Computed values

interface between bcc niobium (110) and fcc iridium (111), written bottom/top, 5:6 surface unit cells matched, mismatch strain up to 0.6%, each crystal twisted by 19° from the previous one (close-packed rows) / r2SCAN meta-GGA (remark: this method missed its lab check; an idealized interface) / work of adhesion (between the lower Nb and the upper Ir): 5.29 J/m²
the coincidence interface of Al(111) with Ti(0001), matched at 13:12 surface cells, rotated by 16.1°, Ti strained by 0.2% and 0.2% / DFT (PBEsol) (remark: the same calculation in r2SCAN missed its lab check; an idealized interface; a lower structure may exist; its electronic or magnetic state is unsure; the misfit has moved into the conductor) / work of adhesion: 3.37 J/m² / work of separation (each face keeping its interfacial atoms): 3.77 J/m²